TASK predicts that near-interface N_O with added H in a-SiO$_2$/a-InGaZnO$_4$ (model 2) (at a depth of 1.5 Å in amorphous InGaZnO$_4$ from interface 1) (remark: one site in one model; a metastable level in HSE06; the glass itself may hold the carrier; the passivant doesn't stay bonded at the defect; includes a wider rearrangement of the stack; an unsure charge correction; its depth differs with its charge; the same calculation in HSE06 missed its lab check) has a +2/+1 CTL referenced to the VBM of amorphous InGaZnO$_4$ of 0.48 eV.
HISS predicts that missing O atom with N added, near the boundary of amorphous Al$_2$O$_3$ on amorphous InGaZnO$_4$ (at a depth of 2.0 Å in amorphous Al$_2$O$_3$ from interface 1) (remark: one site in one model; a metastable level in HSE06; includes a wider rearrangement of the stack; the same calculation in HSE06 missed its lab check) has a +1/0 CTL referenced to the VBM of amorphous InGaZnO$_4$ of 2.39 eV and a 0/-1 CTL referenced to the VBM of amorphous InGaZnO$_4$ of 1.89 eV.